Computed values

Formula & Space group & Functional & Result \\
\hline
La$_2$Ru$_2$Si$_2$C & C2/m, #12 & DFT (r2SCAN) & elastic constant C$_{11}$ 229 GPa; elastic constant C$_{12}$ 73.7 GPa; elastic constant C$_{13}$ 44.4 GPa; elastic constant C$_{22}$ 205 GPa; elastic constant C$_{23}$ 85.3 GPa; elastic constant C$_{33}$ 150 GPa \\
PdPtAu$_4$ & Amm2, #38 & DFT (r2SCAN) & DOS at E$_F$ 0.31 per eV per atom \\
CsRbAgAs & P21/m & DFT (r2SCAN) & r2SCAN gap without SOC 1.31 eV \\
VCr$_2$Ge & Ama2, #40 & DFT (r2SCAN) & resistivity × MFP, worst axis 31.4 ×10⁻¹⁶ Ω m²; transport spin polarisation 6 % \\
ScAuIn & P-62m & DFT (r2SCAN) & V/N 20.4 Å³ per atom \\
Ag$_4$TeS & C2/c, #15 & DFT (r2SCAN) & DOS at E$_F$ 0.009 per eV per atom \\
Ti$_5$Ga$_4$ & P6$_3$/mcm, #193 & DFT (r2SCAN) & unscreened Drude plasma energy 2.42 eV; smallest eigenvalue of the unscreened plasma frequency tensor 1.75 eV; energy of the lowest plasmon mode 17.44 eV; −ε′/ε″ (633 nm) 0.01; total solar absorptance of an opaque surface 45 %; VLT (10 nm film) 27 % \\
WAs$_2$ & Cmc2$_1$, #36 & DFT (r2SCAN) & reflectivity at 450 nm 47 %; reflectivity at 550 nm 46 %; reflectivity at 633 nm 49 %; reflectivity at 650 nm 49 % \\
Y$_3$CBi & P4/mbm, #127 & DFT (r2SCAN) & small-sphere absorption in water over the 400–700 nm range 18 μm²/μm³; small-sphere absorption in water over the 700–1350 nm range 9.0 μm²/μm³ \\
MnTiV4O12 & C2 & r2SCAN+U & b-axis hole mass m$_h$,b 3.7 m₀; a-axis hole mass m$_h$,a 4.7 m₀ \\
Sr$_2$Cu$_2$SeSF$_2$ & P4mm, #99 & DFT (r2SCAN) & bulk modulus 70 GPa \\
CdSnSbAs & I2$_1$2$_1$2$_1$, #24 & r2SCAN+rVV10 & As-4p N(E$_F$) per eV per As atom 0.004 \\